Calculated properties

CH3OH* → CH2OH* + H* on Mo(110) precovered with 5.3 Cl/nm² (1.12 nm² cell) was studied in harmonic transition-state theory on rev-vdW-DF2 (remark: this method missed its lab check on clean surfaces' barriers; the barrier may be too high, as the path starts above the reactants' lowest state), where its decadic logarithm of the forward rate coefficient in s⁻¹ at 200 °C equals 4.1, its decadic logarithm of the forward rate coefficient in s⁻¹ at 300 °C equals 5.6 and its decadic logarithm of the forward rate coefficient in s⁻¹ at 400 °C equals 6.7. Within r2SCAN+rVV10 with PBEsol's Born charges and ε∞, (K, Ta) co-doped Ruddlesden-Popper Sr5Ti4O13 (1 K on Sr sites and 1 Ta on Ti sites per 2 formula units) (lowest arrangement found, stress-free, space group C2, the ideal Ruddlesden-Popper cell's axes a ≤ b, single domain at 0 K and fixed strain) (remark: this method missed its lab check; the cell is polar, so this may be a frozen ferroelectric's response) is found to have a relative permittivity ε_r in the b direction from the D–E chord between ±1 MV/cm of 119, a ΔP_b from 0 to 1 MV/cm (E ∥ b) of 10.41 μC/cm² and a dielectric energy density at an applied field of 1 MV/cm in the b direction of 4.57 J/cm³.